Simulation summary

With HSE06 on r²SCAN geometries, we obtain for a Ga atom (bonded to 5 O; 2.48 Å from the defect) at interstitial H (charge +1; as a hydroxyl; nearest metals Ga at 2.5 Å, In at 2.9 Å, In at 2.9 Å, Ga at 3.0 Å and Ga at 3.2 Å) in amorphous In-Ga-O with In:Ga = 1:2 (remark: such values missed their lab check; a learned potential made the glass; the structure isn't a minimum in HSE06) a quadrupole coupling C_Q of ⁷¹Ga of -17.8 MHz.
With r²SCAN molecular dynamics, we obtain for the recoil ejection of MoCl2 from the surface of monolayer MoS2 containing Cl_S substitutional defects at 2.9 nm⁻² (13.12 eV recoil along the outward surface normal applied to MoCl2 as a unit, bridging ligands included, 4 Mo-S and 4 Cl-Mo surface bonds, Mo 1.90 Å beneath the topmost atom, 1.40 nm² supercell, T = 0 K, single MD trajectory) a magnetic moment within the MoCl2's atomic spheres (at 159.54 fs) of 3.12 μB, a magnetic moment within the MoCl2's atomic spheres (at 199.58 fs) of 3.32 μB, a magnetic moment within the MoCl2's atomic spheres (at 242.05 fs) of 3.37 μB and a magnetic moment within the MoCl2's atomic spheres (at 297.26 fs) of 3.34 μB.
Calculations on a free-standing 1.12 nm thick (10-10) film of MoP in P-6m2 (8 atomic layers, unlike faces with the top one P-terminated, with 9.7 O atoms/nm² adsorbed in an ordered layer on the top face, 300 K, current along [0001], by projection on atomic spheres) with r2SCAN meta-GGA yield a share of the ballistic conductance (on the adsorbed O) of 1.7 %, a share of the ballistic conductance (layer 1 from the top, P) of 1.5 %, a share of the ballistic conductance (layer 2 from the top, Mo) of 21.4 %, a share of the ballistic conductance (layer 3 from the top, P) of 1.7 %, a share of the ballistic conductance (layer 4 from the top, Mo) of 21.8 % and a share of the ballistic conductance (layer 5 from the top, P) of 1.1 %.
Calculations on the band of the in-plane vibration of H bonded to three Rh (the lower in wavenumber of 2 such; one mode per cell) at the reacting site before the step Et* + H* → C2H6 (earlier: C2H6 dissociates at a bond to H) on clean Rh(111) surface (A_cell = 1.0 nm²) with r²SCAN+rVV10 (remark: not checked against measurements) yield an infrared intensity (per cell, field normal to the surface) of 0.0 km/mol.
With transition-state theory with Eckart tunneling on ωB97M-V//ωB97X-D3(BJ), we obtain for the reaction IrCl(CO)3(g) + Si2Cl6(g) → Ir(SiCl3)(CO)3(g) + SiCl4(g) (remark: not checked against measurements) a log10 of the reaction probability per collision (100 °C, high-pressure limit) of -21.1, a log10 of the reaction probability per collision (200 °C, high-pressure limit) of -18.0, a log10 of the reaction probability per collision (300 °C, high-pressure limit) of -16.0 and a log10 of the reaction probability per collision (400 °C, high-pressure limit) of -14.5.
Calculations on the band of the N-C stretch of CH2 bonded to C and N (mixed with the N-C stretch of CH3 bonded to N; the higher in wavenumber of 2 such; 3 modes per cell) at the reacting site after the step Si-H* + Hf(NEtMe)4 → Si-Hf(NEtMe)3* + HNEtMe on Si(100)-(2×1) with the dangling bond of each dimer atom saturated by H (A_cell = 1.2 nm²) with r²SCAN+rVV10 (remark: the product may have lower forms) yield a mean length of the stretching bonds of 1.453 Å, a Cartesian force constant between the bond's two atoms (along the bond) of 19.0 eV/Å² and a share of the named motion in the band of 39 %.
Calculations on CH3CHOH(ads) on Ir(111) with an initial acetylacetonate coverage of 3.1 per nm² (1.61 nm² cell, acac: acetylacetonate) with rev-vdW-DF2 (remark: this method missed its lab check on clean surfaces; the layer rearranges into a higher form than its reference, and a lower one may exist; the layer has a lower arrangement that the search missed; the search may have missed a lower arrangement of the layer) yield a formation energy (against CH4(g), H2O(g) and H2(g)) of 1.89 eV.
With RPBE//r²SCAN+rVV10, we obtain for the ligand transfer F* + Ga(CH3)3 → CH3* + GaF(CH3)2, which hands CH3 to a top La atom (originally bonded to 9 F) on (0001) LaF3 (A = 1.33 nm² per surface cell) (remark: not checked against measurements; the ligand ends on another atom) a reaction energy (from the separated reactants to the separated products) of 1.73 eV and a desorption energy of the gaseous product of -0.01 eV.
Calculations on an O atom (bonded to 3 In and 1 Ga; 3.59 Å from the defect) at interstitial H (charge +1; as a hydroxyl; nearest metals In at 2.5 Å, In at 2.6 Å, In at 2.8 Å, Ga at 2.9 Å and In at 3.0 Å) in amorphous In-Ga oxide (In:Ga = 2:1) with HSE06 on r²SCAN geometries (remark: such values missed their lab check; a learned potential made the glass; includes a lasting rearrangement of the glass) yield a quadrupole coupling C_Q of ¹⁷O of 1.65 MHz.
Calculations on Au in an interstitial position in ferroelectric lithium metatantalate with DD-RSH-CAM (remark: the guest may have taken a host atom's site) yield a distance from the Au atom to its nearest neighbour, O (charge +5) of 1.96 Å, a distance from the Au atom to its nearest neighbour, O (charge +4) of 1.99 Å, a distance from the Au atom to its nearest neighbour, O (charge +3) of 2.16 Å, a distance from the Au atom to its nearest neighbour, O (charge +1) of 2.18 Å and a distance from the Au atom to its nearest neighbour, O (charge 0) of 2.19 Å.
With HSE06 hybrid DFT, we obtain for Au in an interstitial position in α-gallium mononitride (charge 0, spin 1/2, about C1 symmetry, nucleus: Ga with 4 N at 1.93 to 1.96 Å, 3.46 Å from the atom with the most spin) (remark: the isotropic part lacks core polarization) a principal ⁶⁹Ga hyperfine value (smallest in size) of 87.5 MHz, a principal ⁶⁹Ga hyperfine value (middle in size) of 87.7 MHz and a principal ⁶⁹Ga hyperfine value (largest in size) of 101 MHz.
Calculations on rutile TiO2 with 1 Y for Ti and 1 V for Ti in 16 formula units (lowest arrangement found, stress-free, space group Cm, the ideal rutile cell's axes a ≤ b) with DFT (PBEsol) (remark: not checked against measurements; the rutile cell can't hold a distortion that may lower it; the cell is polar, so this may be a frozen ferroelectric's response; its symmetry isn't settled; undoped rutile TiO2 comes out much too soft; includes local shifts around the defects) yield an ionic polarization from formal charges of 4.3 μC/cm².